Simulation summary

formula  symmetry  case  method  remark  result  measured
NbSeSBr2  C2/m  sheet, 2 layers  DFT-r2SCAN  -  CBM depth below vacuum 4.39 eV  -
LiMgN  Imm2  neutral native Li interstitial (Liᵢ), under -2.4% of biaxial strain in the (110) plane, 24-atom cell, from the pure elements  SevenNet-l3i5 (machine-learned potential)  -  energy of formation 1.44 eV  -
AlBiO₃(11-20) slab  R-3  5.0 Å film  HSE03  -  calculated min. direct gap 3.818 eV  -
AlIMg₂N₂  I-4m2  -  DFT-r2SCAN  -  lattice parameter along the a axis 3.905 Å; lattice parameter c 11.50 Å  -
ordered Mg₀.₅Cd₀.₅Te(11-20) slab  P3m1  4.5 Å film  DFT-PBE  -  CBM depth below vacuum 2.75 eV  -
CoFe₂(100) slab  Fmmm  5.7 Å film  DFT-PBE  -  vacuum work function 4.03 eV  -
AlGa₂O₁₂Tl₃Zn₃  Cm  -  DFT-PBE  doubtful  hole effective mass (harmonic mean over directions) 1.116 m0  -
ZrTa2C3  P-3m1  (10-10) surface, 11.0 Å film  MACE-MPA-0 (machine-learned potential)  -  specific surface energy 3.36 J m⁻²  -
Al₂Ga₃InSb₆  Cm  -  DFT-r2SCAN  doubtful: the cell and its end members may not have kept one structure  mixing energy relative to GaAlSb₂ and GaInSb₂ in the Cm structure 4.698 meV atom⁻¹  -
Fe₂Mn  P-3m1  -  DFT-PBEsol  -  electronic density of states near the Fermi level (within about 0.2 eV) 1.185 states/eV per atom; spin polarisation of the electronic states near the Fermi level 52.37 %; maximum site-projected spin moment 2.094 μ_B  -
theta-NTa(11-20) slab  -  10.2 Å film  DFT-PBEsol  -  vacuum work function 4.48 eV  NTa (phase not stated): work function = 4.3 eV (film, approximate, gate metal)
WO3  Pm-3m  neutral O vacancy, 32-atom cell, O-rich  LAK  doubtful: it includes the strain energy of another functional's geometry  energy of formation 3.81 eV  -